Computed values

Within DFT-PBEsol, MoO6TaV2 (R3, No. 146) (remark: doubtful: the cell and its end members may not have kept one structure) is found to have an energy of mixing from V3MoO6 and Ta3MoO6 in the R3 structure of -18.48 meV/atom.